Simulation summary

Q: What does r2SCAN+D3(BJ) give for ordered Si0.75Ge0.25Cl2 (Pm)?
A: The hole conductivity effective mass (directional harmonic mean) is 0.660 mₑ, the highest zone-center phonon frequency of the computed cell is 612.6 cm-1 and the mixing energy relative to SiCl2 and GeCl2 in the Pnma structure is 0.773 meV/atom.

Q: What does r²SCAN give for CdAu2SiSeTe3 (Cm)?
A: The hole conductivity effective mass (directional harmonic mean) is 0.177 mₑ.

Task: estimate the MN15-L result for RbKS (P6_3/mmc).
Answer: hole conductivity effective mass (directional harmonic mean) 0.875 mₑ

Task: estimate the PBEsol result for Rb2Li2HfSe4 (C222).
Answer: hole conductivity effective mass (directional harmonic mean) 0.898 mₑ, Hill shear modulus 9.86 GPa, Hill Young's modulus EH 24.78 GPa, highest zone-center phonon frequency of the computed cell 411.8 cm-1, Poisson's ratio νH in the Hill approximation 0.256 and polycrystalline P-wave velocity 2.635 km/s

Q: What does PBEsol give for In5Br3I2 (C2/m)?
A: The hole conductivity effective mass (directional harmonic mean) is 0.262 mₑ, the Hill shear modulus is 4.37 GPa, the Hill Young's modulus EH is 11.99 GPa, the highest zone-center phonon frequency of the computed cell is 94.21 cm-1, the Poisson's ratio νH in the Hill approximation is 0.370 and the polycrystalline P-wave velocity is 2.077 km/s.

Q: What does TASK give for Ga4Al2Sb3As3 (P-4m2)?
A: The hole conductivity effective mass (directional harmonic mean) is 0.158 mₑ.

Q: What does r²SCAN give for Ba3AsBr3 (Pm-3m)?
A: The hole conductivity effective mass (directional harmonic mean) is 0.381 mₑ.

Q: What does optPBE-vdW give for KH4WNS4 (I-4) (remark: doubtful)?
A: The hole conductivity effective mass (directional harmonic mean) is 2.594 mₑ.